Simulation summary

SrRh4Si3 (P4/mmm, #123)
functional: HISS
density of states within about 0.4 eV of the Fermi energy: 0.283 states/eV per atom

L12 CrNi3 (Pm-3m)
functional: r2SCAN meta-GGA
density of states within about 0.4 eV of the Fermi energy: 1.177 states/eV per atom
spin polarization near the Fermi level: 64.89 %
maximum site-projected spin moment: 2.792 Bohr magnetons

Ti6NbMoC4 (R3m, #160)
functional: HSE03
density of states within about 0.4 eV of the Fermi energy: 0.548 states/eV per atom

NbCo9Al2 (P4/mmm), neutral Al vacancy, 48-atom cell
functional: DFT (PBEsol)
density of states within about 0.4 eV of the Fermi energy: 1.284 states/eV per atom
spin polarization near the Fermi level: -58.42 %
total spin magnetic moment of the cell: 39.38 Bohr magnetons
maximum site-projected spin moment: 1.607 Bohr magnetons

YbNi2B2C (I4/mmm, #139), Ge_C, substituted fraction x = 1/5
functional: r2SCAN meta-GGA
remark: doubtful
density of states within about 0.4 eV of the Fermi energy: 1.499 states/eV per atom

CoAl2 (P4/mmm, #123), neutral Al_Co, cell size N_atoms = 24
functional: r²SCAN+rVV10
density of states within about 0.4 eV of the Fermi energy: 0.448 states/eV per atom

NbNi2 (I4/mmm, #139)
functional: DFT-LDA
density of states within about 0.4 eV of the Fermi energy: 0.628 states/eV per atom

YRh7 (Fm-3m, #225), neutral V_Rh (next to 12 Rh), cell size N_atoms = 32
functional: DFT-LDA
density of states within about 0.4 eV of the Fermi energy: 1.089 states/eV per atom